Calculations on a neutral Cs vacancy in Cs2NaYCl6 [Fm-3m] (30-atom cell) with DFT (r2SCAN) (remark: doubtful: the moment doesn't fit the electron count, so bands are partly filled on this k-mesh) yield a total spin moment per cell of 0.836 μB and a maximum site-projected spin moment of 0.070 μB.
With BEEF-vdW, we obtain for mercury substituting for gallium (next to 4 As) in tetragonal Ga3Al3P4As2 [#115] (site fraction 1/12) (remark: doubtful) a total spin moment per cell of 0.334 μB and a maximum site-projected spin moment of 0.035 μB.
Calculations on bromine substituting for magnesium in cubic MgO2 (site fraction 1/8) with LAK yield a total spin moment per cell of 3 μB and a maximum site-projected spin moment of 1.173 μB.
With rev-vdW-DF2, we obtain for antimony substituting for silicon (site 2 of 2) in monoclinic SiO2 [#9] (site fraction 1/12) a total spin moment per cell of 1.004 μB and a maximum site-projected spin moment of 0.225 μB.
With r²SCAN+D3(BJ), we obtain for arsenic substituting for oxygen in tetragonal CsK4CuO2Se [#123] (site fraction 1/8) a total spin moment per cell of 1 μB and a maximum site-projected spin moment of 0.220 μB.
Calculations on sodium substituting for bismuth in tetragonal MgBi2O6 [#136] (site fraction 1/8) with DFT (r2SCAN) yield a total spin moment per cell of 4 μB and a maximum site-projected spin moment of 0.801 μB.
With DFT (r2SCAN), we obtain for antimony substituting for selenium in tetragonal KNa4CuO2Se [#123] (site fraction 1/4) a total spin moment per cell of 1 μB and a maximum site-projected spin moment of 0.286 μB.
With AM05, we obtain for a neutral germanium-site vacancy in orthorhombic Hf2SnGeO8 [#47] (48 atoms per supercell) a total spin moment per cell of 3.999 μB and a maximum site-projected spin moment of 0.598 μB.
Calculations on germanium substituting for indium (site 3 of 8) in monoclinic In8Te2Se3S3 [#6] (site fraction 1/16) with r²SCAN+D3(BJ) (remark: doubtful: the moment doesn't fit the electron count, so bands are partly filled on this k-mesh) yield a total spin moment per cell of 0.556 μB and a maximum site-projected spin moment of 0.082 μB.
Calculations on a neutral aluminum antisite on the phosphorus site (site 2 of 4) in orthorhombic Ga5AlP6 [#25] (24 atoms per supercell) with DFT (PBEsol) (remark: doubtful) yield a total spin moment per cell of 0.423 μB and a maximum site-projected spin moment of 0.057 μB.
Calculations on Cr substituting for Pt in PtN2 [Pa-3] (1 in 8) with DFT (LDA) (remark: doubtful: the moment doesn't fit the electron count, so bands are partly filled on this k-mesh) yield a total spin moment per cell of 2.669 μB and a maximum site-projected spin moment of 2.638 μB.
With hybrid DFT (HSE06), we obtain for gold substituting for nickel in rhombohedral NiB2VO6 [#148] (site fraction 1/4) (remark: not the ground state) a total spin moment per cell of 9 μB and a maximum site-projected spin moment of 1.768 μB.
With DFT (r2SCAN), we obtain for a neutral barium-site vacancy (next to 3 O and 3 S) in trigonal Ba3OS2 [#164] (24 atoms per supercell) a total spin moment per cell of 1.999 μB and a maximum site-projected spin moment of 0.184 μB.
With DFT (r2SCAN), we obtain for barium substituting for rubidium in tetragonal CsRbOsO4 [#82] (site fraction 1/4) a total spin moment per cell of 1 μB and a maximum site-projected spin moment of 0.112 μB.
Calculations on bismuth substituting for calcium in tilasite (CaMgAsO4F) (site fraction 1/4) with DFT (PBEsol) yield a total spin moment per cell of 1 μB and a maximum site-projected spin moment of 0.251 μB.
With r²SCAN-L, we obtain for a neutral Na-on-Tl antisite in Fr2NaTlCl6 [Fm-3m] (40-atom cell) (remark: doubtful: the cell's symmetry or starting geometry may have kept it from a lower structure) a total spin moment per cell of 2 μB and a maximum site-projected spin moment of 0.207 μB.
With N12, we obtain for a neutral In vacancy (site 3 of 3) in In3Ga4P6As [Cm] (28-atom cell) (remark: doubtful: the moment doesn't fit the electron count, so bands are partly filled on this k-mesh) a total spin moment per cell of 1.822 μB and a maximum site-projected spin moment of 0.292 μB.
With r²SCAN+D3(BJ), we obtain for selenium substituting for bromine (4-fold site) in orthorhombic RbCu2Br3 [#63] (site fraction 1/12) a total spin moment per cell of 1 μB and a maximum site-projected spin moment of 0.156 μB.
With r²SCAN+rVV10, we obtain for vanadium substituting for lead in cubic CaPbF6 [#225] (site fraction 1/4) a total spin moment per cell of 1 μB and a maximum site-projected spin moment of 0.884 μB.
Calculations on a neutral indium antisite on the arsenic site (site 1 of 3) in monoclinic In5AlAs3Sb3 [#6] (24 atoms per supercell) with hybrid DFT (HSE06) (remark: doubtful) yield a total spin moment per cell of 0.000 μB.
With hybrid DFT (HSE06), we obtain for a neutral fluorine-site vacancy (site 4 of 4) in monoclinic Ge2OF4 [#9] (28 atoms per supercell) (remark: doubtful) a total spin moment per cell of 1 μB.
Calculations on selenium substituting for bromine (next to 2 Ca) in monoclinic Rb2CaBr4 [#12] (site fraction 1/20) with DFT (r2SCAN) yield a total spin moment per cell of 1 μB.
Calculations on Sb substituting for Pb (site 3 of 3) in Pb4Hf3TiO12 [Pm] (1 in 8) with DFT (r2SCAN) yield a total spin moment per cell of 1 μB and a maximum site-projected spin moment of 0.588 μB.
Calculations on iron substituting for cobalt in rhombohedral CoCuO3 [#148] (site fraction 1/8) with DFT (r2SCAN) (remark: doubtful: the cells may be in different spin or electronic states, so their differences needn't come from the stated change) yield a total spin moment per cell of 17 μB.